DFT results

formula  space group  case  theory  remark  result  experiment
EuTlSSe  R3m  -  MACE-MPA-0 (machine-learned potential)  -  mean atomic volume 29.2 Å3/atom  -
Pt2GeSi  Pmn21  at 20 GPa  MACE-MPA-0 (machine-learned potential)  -  mean atomic volume 14.6 Å3/atom  -
ordered Co2Hf0.5Zr0.5Si2  Cmmm  -  LDA  doubtful: it includes the strain energy of another functional's geometry  heat of formation -0.88 eV/atom  -
InAlO3  R-3c  -  PBE  -  hole effective mass mh* harmonically averaged over directions 1.766 m₀  -
HfNi2Si2  I4/mmm  at 9 GPa  PBE  -  lattice constant a 3.686 Å; unit cell dimension c 9.585 Å; ρ 8.978 g/cm^3; mean NN distance 2.356 Å; distance from nickel to the closest atom in its first coordination shell 2.235 Å; distance from Ni to its farthest first-shell neighbor 2.235 Å  -
Ba3Hf2SnO9  P4/mmm  -  PBE  -  electron effective mass m* 0.42 m₀  -
LaMnGe3  P63/mmc  -  PBE  -  net magnetic moment μ 0.39 μB/atom  -
ordered Mg0.5Cd0.5S0.5Se0.5  Pmm2  -  PBE  -  compression modulus 50 GPa  -
wurtzite AlAs  P63mc  -  RPBE  -  static relative permittivity 11.4  AlAs (zincblende, F-43m): static permittivity = 10.1 (300 K)
B2 CoAl  Pm-3m  at 6 GPa  PBE  -  mean atomic volume 11.3 Å3/atom  -
CSi3  R3m  -  PW91  -  electronic DOS in a window of about ±0.2 eV centered on the Fermi energy 0.182 states/eV per atom; average vF 6.299 10⁵ m/s  -
CdZn2O3  Cm  -1% strain applied along the [010] axis  PBEsol  -  mean atomic volume 13.1 Å3/atom  -